Calculated properties

Task: estimate the r²SCAN result for SiTe2 (silicon ditelluride) (I4/mcm).
Answer: lattice constant a 6.626 Å, lattice constant c 7.319 Å, density 5.856 g/cm³, mean distance to the nearest neighbour 2.930 Å, shortest distance from Si to its first shell of neighbours 3.112 Å and longest distance from Si to its first shell of neighbours 3.112 Å
In experiments on SiTe2 (phase not stated), the density is 4.39 g/cm³.

Q: What does PBEsol give for AlIn2Sb3 (Imm2) (-2% uniaxial strain along [100]) (remark: doubtful)?
A: The energy relative to the unstrained cell is 5.047 meV/atom.

Q: What does r²SCAN give for Cs2I3BrF2 (I4mm)?
A: The formation energy is -1.61 eV per atom.

Task: estimate the r²SCAN result for TaNbCo4 (P63mc) (no spin).
Answer: density of states within about 0.4 eV of the Fermi level 1.397 states/eV per atom and energy relative to the ferromagnetic start 114.6 meV per Co atom

Task: estimate the rVV10 result for C38H52N2Te2 (P-1) (remark: doubtful: the cell isn't fully relaxed).
Answer: hole mass (harmonic mean over directions) 2.530 m_e

Q: What does r²SCAN give for Sr2SnSb2 (Immm) (on the lattice of Sr2SnBi2)?
A: The density of states within about 0.2 eV of the Fermi level is 0.369 states/eV per atom.

Q: What does r²SCAN give for Li2SiTe3 (Imm2)?
A: The electron effective mass is 0.32 electron masses.

Task: estimate the r²SCAN result for Ga4Al2P3As3 (Pm) (+3.6% uniaxial strain along [100], other dimensions held).
Answer: hole mass (harmonic mean over directions) 0.197 m_e, energy relative to the unstrained cell 12.86 meV/atom and uniaxial stress, positive in tension 5.264 GPa

Task: estimate the PBEsol result for In3GaAsSb3 (R3m) (-0.8% biaxial strain in the (10-10) plane).
Answer: volume 31.2 Å³ per atom

Q: What does r²SCAN give for Cu2In2S3Te (C2)?
A: The formation energy is -0.55 eV per atom.

Q: What does MACE-MPA-0 (machine-learned potential) give for UAsTe (P4/nmm)?
A: The bulk modulus is 70 GPa.

Task: estimate the MACE-MPA-0 (machine-learned potential) result for CuAlSTe (Ama2).
Answer: bulk modulus 53 GPa

Task: estimate the HSE06 result for Ca2NbBiO6 (R3).
Answer: calculated smallest direct gap 4.073 eV and median energy of the optical transitions 7.746 eV

Task: estimate the LDA result for Al3S4 (Fd-3m).
Answer: volume 17.5 Å³ per atom

Task: estimate the r²SCAN result for CrAu2 (Pnma) (remark: not the ground state).
Answer: longitudinal speed of sound in a polycrystal 3.415 km/s, transverse speed of sound in a polycrystal 1.509 km/s and elastic Debye temperature 197.0 K

Task: estimate the HISS result for TiPt6Ge6 (P6/mmm).
Answer: density of states within about 0.4 eV of the Fermi level 0.310 states/eV per atom, spin polarisation near the Fermi level 4.43 % and largest spin moment on one atom 1.565 μB

Q: What does PBEsol give for PbRuO3 (Pnma) (at 4 GPa) (remark: doubtful: the cell's symmetry or starting geometry may have kept it from a lower structure)?
A: The spin polarisation near the Fermi level is -10.89 % and the largest spin moment on one atom is 0.459 μB.

Task: estimate the SevenNet-0+D3(BJ) (machine-learned potential) result for Sb2STe2 (P2/m).
Answer: formation energy -0.18 eV per atom

Q: What does MS1 give for Mg2MoInO6 (R3)?
A: The magnetic moment is 0.10 μB per atom.

Q: What does PET-OMat-S+D3(BJ) (machine-learned potential) give for CH3N3O2Se (P-1) (at 4 GPa)?
A: The lowest optical phonon at the zone centre (negative if imaginary) is 69.72 cm⁻¹.

Task: estimate the r²SCAN result for Au6Sn2Bi3Sb (Amm2) (+1.6% uniaxial strain along [001]).
Answer: calculated band gap 0.00 eV

Q: What does PET-OMat-S (machine-learned potential) give for HfPdNiAl (P-6m2)?
A: The lowest optical phonon at the zone centre (negative if imaginary) is 91.92 cm⁻¹.

Q: What does PBEsol give for V3Fe2Co3 (Pm) (on the lattice of Mn3Fe2Co3)?
A: The mean distance to the nearest neighbour is 2.318 Å and the mean distance from the V site to its 12 nearest neighbours is 2.492 Å.

Task: estimate the MACE-MPA-0 (machine-learned potential) result for Cr2Nb2C3 (C2/m).
Answer: shear modulus (Hill average) 132.1 GPa, Young's modulus (Hill average) 337.9 GPa, Poisson's ratio (Hill average) 0.280, longitudinal speed of sound in a polycrystal 7.800 km/s, transverse speed of sound in a polycrystal 4.315 km/s and elastic Debye temperature 645.5 K